ωB97M-V//r2SCAN+rVV10 run on fivefold site of GaF₃(01-12), reaction Ga* + 3 F* + 3 iPrOH(g) → Ga vacancy + Ga(OiPr)3(g) + 3 HF(g) at a top Ga atom (originally bonded to 5 F), 2.01 nm² cell (remark: r2SCAN+rVV10 missed its lab check on which materials etch) finished: ΔE_rxn per atom removed (overall reaction) = 5.20 eV
PBE0-D3(BJ) on r2SCAN+rVV10 geometries run on amorphous La2Si2O7, reaction Si-O + HCl → Si-Cl + H-O of one molecule with one Si-O bond, at one 1.69 Å bond picked as typical, with the attacked Si bonded to 4 O, and the leaving O to 2 Si and 1 La at angles of 90° and 135° to the bond (remark: barely checked against measurements; a learned potential made the glass; other bonds change too; probably about 0.2 eV too low, to judge by coupled cluster on molecules; the search is unsure in glasses with a metal; the highest of 3 saddles; leaves out any barrier to the bond's final parting; includes a lasting rearrangement of the glass) finished: TS energy (relative to the isolated molecule and bare glass) = 3.38 eV
DFT-r2SCAN run on C substituting for Si at the coincidence interface of Pnma NiSi(010) with Ta-terminated WC-type TaN(0001), one solute atom per 1.42 nm², matched at 5:19 surface cells, rotated by 7.4°, TaN strained by 3.5% and -3% (remark: not checked against measurements; an idealized interface, with no sites tried inside the TaN; the host has moments that may be an artifact; the conductor would break within itself first) finished: substitutional-solute segregation energy to the NiSi fracture surface from bulk NiSi (negative for favorable segregation) = -2.06 eV
HSE06 ΔSCF on r2SCAN+rVV10 geometries run on α-cristobalite SiO2(101) with 4.9 single silanols per nm², Cl atom (in C2H5Cl3Ta; bonded to Ta; accepting an H bond from O; one of 3 alike) of the adsorbed product of the step O-TaCl4* + BEt3 → O-TaEtCl3* + BEt2Cl (earlier: TaCl5 binds at O-H and loses Cl as HCl), coverage 0.61 per nm² (remark: not checked against measurements; the product may have lower forms) finished: ΔBE Cl 2p3/2 vs. gaseous TaCl₅ reference averaged over 5 Cl atoms bonded to Ta = -1.04 eV
r2SCAN+rVV10 run on hydroxylated monoclinic HfO2(-111), with 2.3 terminal OH and 2.3 bridging OH per nm², band of the O-H stretch of OH bonded to Hf (one mode per cell) at the reacting site before the step O-H* + Ru(EtCp)(dmpd) → O-Ru(EtCp)* + Hdmpd (dmpd = 2,4-dimethylpentadienyl), 1.3 nm² cell finished: average interatomic distance in the bonds that stretch = 0.961 angstrom, Cartesian interatomic force constant along the bond = 49.7 eV/Å²
collision theory for hard spheres 5 Å across run on the gas-phase oxidative addition Ru(dmbd)(CO)2 + HBr → RuH(dmbd)Br(CO)2, dmbd: 2,3-dimethylbutadiene (remark: not checked against measurements; no saddle was found, and the real rate may be far lower; may be far slower at low pressure) finished: log10 of an upper limit on the rate constant (cm³ molecule⁻¹ s⁻¹) at 100 °C in the high-pressure limit = -9.5, log10 of an upper limit on the rate constant (cm³ molecule⁻¹ s⁻¹) at 200 °C in the high-pressure limit = -9.5, log10 of an upper limit on the rate constant (cm³ molecule⁻¹ s⁻¹) at 300 °C in the high-pressure limit = -9.5, log10 of an upper limit on the rate constant (cm³ molecule⁻¹ s⁻¹) at 400 °C in the high-pressure limit = -9.4
binary-encounter-Bethe (BEB) theory on G0W0 levels//ωB97X-D3(BJ) run on gaseous Mo(iPrCp)2H, name: hydridobis(isopropylcyclopentadienyl)molybdenum (remark: not checked against measurements) finished: total ionization cross section at an incident electron energy of 50 eV = 48.6 Å², total ionization cross section at an incident electron energy of 70 eV = 50.5 Å², total ionization cross section at an incident electron energy of 100 eV = 48.4 Å², total ionization cross section at an incident electron energy of 200 eV = 37.7 Å², total ionization cross section at an incident electron energy of 500 eV = 21.8 Å², total ionization cross section at an incident electron energy of 1000 eV = 13.2 Å²
DD-r2SCAN run on beta-Si3N4 (P63/m), Hf on Si's site next to interstitial O, net spin 1 μB at charge -1 and 0 μB at charge -2, in a metastable form at charge -1 (remark: one charge is never the lowest (negative U); such values missed their lab check) finished: vertical emission energy for radiative capture of an electron by the defect in charge state -1 = 3.42 eV, vertical defect-to-conduction-band transition energy, initial charge -2 = 5.39 eV, E_em for hole capture at q = -2 (vertical, if radiative) = 1.56 eV, vertical photoionisation energy for hole release from charge state -1 = 3.53 eV
ωB97M-V/SMD//B3LYP-D4 run on HCl-mediated Sn–O bond scission in aqueous Sn(CH₃)₂(OH)-OSn(OH)₂CH₃ (a molecular model of a tin-oxo photoresist), 3 further explicit waters, etchant at 1 mol/L, its parts already together, a path on which the metal first binds the new group (remark: this method missed its lab check; the vibrations don't confirm a saddle; includes the metal's uptake of water; the metal may hold too few waters; forms with a further bridge, which can be much lower, were left out) finished: ΔG_TS1 relative to the sum of the isolated reactants (Sn–Cl bond making, T = 25 °C) = -31.2 kJ/mol
RPBE on rescaled r2SCAN geometries (VASP) run on elemental silver (Ag) (Fm-3m, no. 225), In substituting for Ag at the (111) coherent twin boundary (remark: not checked against measurements) finished: segregation energy at the site closest to the fault plane (negative = bound) = -0.014 eV
r2SCAN+rVV10 on rev-vdW-DF2 geometries run on bare wurtzite ZnO(10-10), ordered monolayer of the carboxylic acid C13H10O2 (R-COOH → RCOO* + H*, R = biphenyl-4-yl, H* on a surface anion), 3.98 molecules per nm², 2 per cell (remark: not checked against measurements) finished: grafting energy per molecule from the vapour onto the ungrafted surface (favourable when negative) = -2.99 eV
DFT-HSE06 run on tetragonal rutile stannic oxide, Mn diffusing interstitially, path: the lowest for long-range travel along one line, charge +2 (remark: the supercell may bias an open shell's anisotropy; not checked against measurements) finished: lowest principal value of the elastic dipole difference, saddle point minus orientation-averaged ground state (positive = expansive) = 0.6 eV, middle principal value of the elastic dipole difference between the transition state and the orientational average of the ground state, positive for expansion = 0.6 eV, max. principal value of the migration dipole tensor, transition state minus orientational average of the ground state (> 0 for expansion) = 1.0 eV
harmonic transition-state theory on RPBE//rev-vdW-DF2 run on reaction Ni(tmeda)Cl2* + SiH3* → Ni(tmeda)Cl* + SiH3Cl* on Ni/Si-terminated NiSi(010) (axes b < a < c), tmeda: tetramethylethylenediamine (remark: the path may rise further; may include a sideways shift of the top layer, which this method favours; only an estimate, as no saddle converged) finished: log10 of the reverse rate coefficient in s⁻¹ per surface site at 300 °C, for unit coverages of the reacting species = 6.1
DFT-HSE06 run on N on O's site with added H near the interface of amorphous Al2O3 on β-Ga2O3(-201), 3.3 Å into the β-Ga2O3 from interface 1 (remark: one site in one model; the passivant doesn't stay bonded at the defect; not checked against measurements) finished: dissociation energy for release of a free H atom, defect charge q = +3 in both initial and final states = 3.97 eV, dissociation energy for release of a free H atom, defect charge q = +1 in both initial and final states = 4.12 eV
ωB97M-V//ωB97X-D3(BJ) run on gas-phase ReF₆ + Al(CH₃)₂Cl ligand-exchange product complex before dissociation into ReClF₅ and Al(CH₃)₂F, doublet (remark: not checked against measurements; strong spin-orbit coupling is left out) finished: ΔH(298 K) relative to separated reactants = -67.6 kJ/mol
DFT-r2SCAN run on potassium tantalum oxide (KTaO₃) (Pm-3m, no. 221), cubic perovskite structure, in shear on (001) along [110], other stresses relaxed (remark: past the first instability in r2SCAN) finished: minimum acoustic wave modulus ρv_min² (7% shear strain) = 104.7 GPa, minimum acoustic wave modulus ρv_min² (14% shear strain) = 101.9 GPa, minimum acoustic wave modulus ρv_min² (24.5% shear strain) = 95.7 GPa, minimum acoustic wave modulus ρv_min² (38.5% shear strain) = 19.7 GPa
RPBE on rescaled r2SCAN geometries run on niobium phosphide (NbP) (I4₁md, no. 109), freestanding (112) thin film (t = 1.09 nm), 10 atomic layers, unlike faces with the top one Nb-terminated, with 3.4 Cl atoms/nm² adsorbed in an ordered layer on the top face, 300 K, current along [1-10] (remark: not checked against measurements; functionals differ widely on its moments) finished: ballistic electrical conductance per unit width with a rigid -0.2 eV shift of the Fermi level = 1.58 G₀/nm, ballistic electrical conductance per unit width with a rigid -0.1 eV shift of the Fermi level = 1.82 G₀/nm, ballistic electrical conductance per unit width with a rigid +0.1 eV shift of the Fermi level = 2.96 G₀/nm, ballistic electrical conductance per unit width with a rigid +0.2 eV shift of the Fermi level = 3.77 G₀/nm
DFT-r2SCAN run on O_i near the a-HfO₂/a-In₂O₃ interface, 1.1 Å into the amorphous In2O3 from interface 2, bonded to 2 In + 1 O at charge +2, bonded to 1 Hf + 3 In at charge -2 (remark: one site in one model; one charge is only metastable; the glass itself may hold the carrier; includes a wider rearrangement of the stack; the defect moves or rebonds away from this site; not converged with the cell's size; its depth differs with its charge; the same calculation in HSE06 missed its lab check) finished: (+2/+1) charge transition level above the VBM of amorphous In₂O₃ = 1.43 eV
rev-vdW-DF2 run on a-InGaZnO₄ (6.9 OH/nm²), band of the antisymmetric Si-O stretch of O bonded to Ga and Si (one mode per cell) at the reacting site after the step O-H* + O-Si(SiCl3)Cl2* → (O)2Si(SiCl3)Cl* + HCl (earlier: Si2Cl6 binds at O-H and loses Cl as HCl; SiCl3 = trichlorosilyl), 1.2 nm² cell (remark: such values missed their lab check in r2SCAN+rVV10; one small patch, and a learned potential made the glass; the product may have lower forms) finished: wave number (harmonic) = 972 cm-1
r2SCAN+rVV10 run on saturated GaAs(110) with one Ga–OH bond per topmost Ga and one As–H bond per topmost As, band of the Mo-O stretch of O bonded to Ga and Mo (mixed with the Ga-O stretch of O bonded to Ga and Mo; one mode per cell) at the reacting site after the step O-H* + MoO2Cl2 → O-MoO2Cl* + HCl, 1.4 nm² cell (remark: not checked against measurements; the product may have lower forms) finished: infrared intensity I_⊥ (per cell, field perpendicular to the surface plane) = 110 km/mol
r2SCAN+rVV10 with HSE06 band edges run on ordered Mg₀.₅Zn₀.₅Se (P-4m2, no. 115), point defect Pt_Mg, an ordered alloy, with the pure elements as reservoirs (remark: not checked against measurements) finished: formation energy for E_F in the middle of the band gap = 4.27 eV, ground-state defect charge for E_F − E_V = E_g/2 = 0.00 e
DFT-PBEsol run on Zn_2/CH₃–Si(111) (one CH₃ on each top-layer Si atom), lowest form found, unreacted with the surface (remark: the same calculation in r2SCAN+rVV10 missed its lab check) finished: island binding energy per atom with respect to well-separated adatoms (> 0 if bound) = 0.07 eV, energy to remove one atom from the cluster as an isolated adatom = 0.14 eV, formation energy per metal atom (reference: bulk metal) = 1.47 eV, per-atom atomization energy of the supported cluster, to free atoms and the bare surface = 0.11 eV
HSE06 on r2SCAN geometries run on amorphous In-Zn oxide (In:Zn = 1:2), O atom (bonded to 2 In and 2 Zn; 2.78 Å from the defect) at an O vacancy (charge +2; the missing O was bonded to 2 In and 2 Zn; nearest metals In at 2.4 Å, Zn at 2.5 Å, Zn at 2.7 Å, In at 2.8 Å and Zn at 2.9 Å) (remark: such values missed their lab check; a learned potential made the glass; includes a lasting rearrangement of the glass) finished: ¹⁷O QCC (C_Q) = 2.76 MHz
r2SCAN+rVV10 run on α-AlF3(01-12) at its sixfold site, reaction Al* + 3 F* + TMEDA(g) → Al vacancy + AlF3(TMEDA)(g) (TMEDA = tetramethylethylenediamine) at a top Al atom (originally bonded to 6 F), 1.92 nm² cell (remark: not checked against measurements) finished: ΔE_rxn per atom removed (overall reaction) = 3.45 eV